Simulation summary

* BaZn2As2 (space group P-3m1), at 300 K: r2SCAN meta-GGA lattice thermal conductivity 4.1 W/(m K), isotopically pure lattice thermal conductivity 4.1 W/(m K), lattice thermal conductivity in 100 nm grains 2.7 W/(m K), lattice thermal diffusivity 2.5 mm²/s, isochoric heat capacity 1.66 MJ/(m³ K), heat capacity weighted anharmonic linewidth percent of frequency 2.3
* ThO2 (space group Fm-3m), 600 K: r2SCAN meta-GGA lattice thermal conductivity 7.3 W/(m K), isotopically pure lattice thermal conductivity 7.4 W/(m K), lattice thermal conductivity in 100 nm grains 5.9 W/(m K), lattice thermal diffusivity 2.7 mm²/s, isochoric heat capacity 2.68 MJ/(m³ K), heat capacity weighted anharmonic linewidth percent of frequency 4.1
* α-PbO2-type MnF2, 300 K: r²SCAN+U lattice thermal conductivity (a) 4.0 W/(m K), lattice thermal conductivity (b) 3.9 W/(m K), lattice thermal conductivity (c) 4.6 W/(m K) [experimental value: MnF2 (P42/mnm): thermal conductivity 7.7 W/(m K) (single crystal, along a, 300 K)]
* D0a Ni3Ta, 300 K: r2SCAN meta-GGA (remark: metallic, and in good metals electrons carry most of the heat; the lattice part leaves out scattering by electrons, so may be too high) lattice thermal conductivity (a) 9.4 W/(m K), lattice thermal conductivity (b) 11 W/(m K), lattice thermal conductivity (c) 7.8 W/(m K)
* AlMgLa3Se7 (space group P63), 600 K: r²SCAN+rVV10 lattice thermal conductivity 0.83 W/(m K), isotopically pure lattice thermal conductivity 0.83 W/(m K), lattice thermal conductivity in 100 nm grains 0.70 W/(m K), lattice thermal diffusivity 0.52 mm²/s, isochoric heat capacity 1.58 MJ/(m³ K), heat capacity weighted anharmonic linewidth percent of frequency 3.9
* Mn2Ba4O7 (space group Cmce), 300 K: r²SCAN+U lattice thermal conductivity (a) 4.3 W/(m K), lattice thermal conductivity (b) 5.2 W/(m K), lattice thermal conductivity (c) 5.3 W/(m K)
* CaCoP2O7 (space group P-1), at 600 K: r²SCAN+U lattice thermal conductivity (a) 1.3 W/(m K), lattice thermal conductivity (b) 1.6 W/(m K), lattice thermal conductivity (c) 1.4 W/(m K)
* NiTiO3 (space group R3c), at 300 K: r²SCAN+U lattice thermal conductivity 13 W/(m K), isotopically pure lattice thermal conductivity 13 W/(m K), lattice thermal conductivity in 100 nm grains 8.2 W/(m K), lattice thermal diffusivity 4.3 mm²/s, isochoric heat capacity 3.10 MJ/(m³ K), heat capacity weighted anharmonic linewidth percent of frequency 1.6
* Ho2SiO4Se (space group Pbcm), 300 K: r2SCAN meta-GGA lattice thermal conductivity 2.8 W/(m K), isotopically pure lattice thermal conductivity 2.9 W/(m K), lattice thermal conductivity in 100 nm grains 2.2 W/(m K), lattice thermal diffusivity 1.2 mm²/s, isochoric heat capacity 2.27 MJ/(m³ K), heat capacity weighted anharmonic linewidth percent of frequency 1.7
* SrNi2P2O8 (space group P-1), 600 K: r²SCAN+U lattice thermal conductivity 1.4 W/(m K), isotopically pure lattice thermal conductivity 1.4 W/(m K), lattice thermal conductivity in 100 nm grains 1.3 W/(m K), lattice thermal diffusivity 0.46 mm²/s, isochoric heat capacity 3.15 MJ/(m³ K), heat capacity weighted anharmonic linewidth percent of frequency 6.4
* AlFeGd3S7 (space group P63), 300 K: r2SCAN meta-GGA lattice thermal conductivity 0.72 W/(m K), isotopically pure lattice thermal conductivity 0.73 W/(m K), lattice thermal conductivity in 100 nm grains 0.62 W/(m K), lattice thermal diffusivity 0.40 mm²/s, isochoric heat capacity 1.80 MJ/(m³ K), heat capacity weighted anharmonic linewidth percent of frequency 7.0
* SmCsSiS4 (space group P212121), 600 K: r²SCAN+rVV10 lattice thermal conductivity (a) 0.54 W/(m K), lattice thermal conductivity (b) 0.81 W/(m K), lattice thermal conductivity (c) 0.32 W/(m K)
* ZnMnSn2O6 (space group R3), at 300 K: r²SCAN+U lattice thermal conductivity 6.2 W/(m K), isotopically pure lattice thermal conductivity 6.3 W/(m K), lattice thermal conductivity in 100 nm grains 3.9 W/(m K), lattice thermal diffusivity 2.3 mm²/s, isochoric heat capacity 2.76 MJ/(m³ K), heat capacity weighted anharmonic linewidth percent of frequency 2.3
* Gd2Cl3 (space group C2/m), at 300 K: r²SCAN+rVV10 lattice thermal conductivity (a) 2.3 W/(m K), lattice thermal conductivity (b) 5.5 W/(m K), lattice thermal conductivity (c) 2.0 W/(m K)
* HfMgBi2O6 (space group P21/c), 300 K: r2SCAN meta-GGA lattice thermal conductivity 1.9 W/(m K), isotopically pure lattice thermal conductivity 1.9 W/(m K), lattice thermal conductivity in 100 nm grains 1.5 W/(m K), lattice thermal diffusivity 0.71 mm²/s, isochoric heat capacity 2.66 MJ/(m³ K), heat capacity weighted anharmonic linewidth percent of frequency 5.0
* ThSe3 (space group P21/m), 300 K: r²SCAN+rVV10 lattice thermal conductivity (a) 3.2 W/(m K), lattice thermal conductivity (b) 4.7 W/(m K), lattice thermal conductivity (c) 0.75 W/(m K)
* Ga5P3Se2S (space group Pmm2), 600 K: r2SCAN meta-GGA lattice thermal conductivity 7.5 W/(m K), isotopically pure lattice thermal conductivity 7.7 W/(m K), lattice thermal conductivity in 100 nm grains 4.4 W/(m K), lattice thermal diffusivity 4.1 mm²/s, isochoric heat capacity 1.83 MJ/(m³ K), heat capacity weighted anharmonic linewidth percent of frequency 1.8
* CsAs4O6I (space group P6/mmm), 600 K: r²SCAN+rVV10 lattice thermal conductivity 2.7 W/(m K), isotopically pure lattice thermal conductivity 2.7 W/(m K), lattice thermal conductivity in 100 nm grains 2.4 W/(m K), lattice thermal diffusivity 1.3 mm²/s, isochoric heat capacity 1.99 MJ/(m³ K), heat capacity weighted anharmonic linewidth percent of frequency 4.4
* Nb3Rb2Cl9 (space group C2/m), 300 K: r²SCAN+rVV10 lattice thermal conductivity (a) 0.54 W/(m K), lattice thermal conductivity (b) 0.30 W/(m K), lattice thermal conductivity (c) 0.46 W/(m K)
* SrLi4P2 (space group R-3m), 600 K: r2SCAN meta-GGA lattice thermal conductivity (a) 2.2 W/(m K), lattice thermal conductivity (b) 2.2 W/(m K), lattice thermal conductivity (c) 1.4 W/(m K)
* Ga2Se2S (space group Cc), at 300 K: r2SCAN meta-GGA lattice thermal conductivity 4.0 W/(m K), isotopically pure lattice thermal conductivity 4.1 W/(m K), lattice thermal conductivity in 100 nm grains 2.2 W/(m K), lattice thermal diffusivity 2.6 mm²/s, isochoric heat capacity 1.57 MJ/(m³ K), heat capacity weighted anharmonic linewidth percent of frequency 1.2
* V5KSe8 (space group Cm), 600 K: r2SCAN meta-GGA lattice thermal conductivity 0.95 W/(m K), isotopically pure lattice thermal conductivity 0.96 W/(m K), lattice thermal conductivity in 100 nm grains 0.84 W/(m K), lattice thermal diffusivity 0.50 mm²/s, isochoric heat capacity 1.91 MJ/(m³ K), heat capacity weighted anharmonic linewidth percent of frequency 5.3
* Cd3Te2S (space group P3m1), at 300 K: r²SCAN+rVV10 lattice thermal conductivity (a) 3.2 W/(m K), lattice thermal conductivity (b) 3.2 W/(m K), lattice thermal conductivity (c) 2.8 W/(m K)
* SrSiTeO6 (space group P312), 300 K: r2SCAN meta-GGA lattice thermal conductivity (a) 13 W/(m K), lattice thermal conductivity (b) 13 W/(m K), lattice thermal conductivity (c) 6.3 W/(m K)